| Compound | Space group | Method | Calculated energy band gap [eV] |
|---|---|---|---|
| orthorhombic FeMn$_{3}$Ge$_{2}$ | #72 | DFT (r2SCAN) | 0.00 |